Q: What does DFT (PBEsol) give for CaCu₄P₂ (calcium copper phosphide) (space group #136)?
A: The mean linear thermal expansion at 300 K in the full quasi-harmonic approximation by PBEsol is 17.0 10⁻⁶/K and the share of the other modes' expansion at 300 K that stiffening modes cancel, by PBEsol is 0.0 %.

Task: estimate the DFT (PBEsol) result for L21 HoCu₂In.
Answer: mean linear thermal expansion at 300 K in the full quasi-harmonic approximation by PBEsol 17.6 10⁻⁶/K, share of the other modes' expansion at 300 K that stiffening modes cancel, by PBEsol 0.0 % and mismatch with 21 × 10⁻⁶/K of the mean linear thermal expansion at 300 K by PBEsol 5.0 10⁻⁶/K

Task: estimate the DFT (PBEsol) result for La₂Hg₂Cd₁₂Zn₃ intermetallic (space group #166).
Answer: mean linear thermal expansion at 300 K in the full quasi-harmonic approximation by PBEsol 27.1 10⁻⁶/K and share of the other modes' expansion at 300 K that stiffening modes cancel, by PBEsol 0.0 %

Task: estimate the DFT (PBEsol) result for MgPd5As (space group P4/mmm).
Answer: mean linear thermal expansion at 300 K in the full quasi-harmonic approximation by PBEsol 11.8 10⁻⁶/K and share of the other modes' expansion at 300 K that stiffening modes cancel, by PBEsol 1 %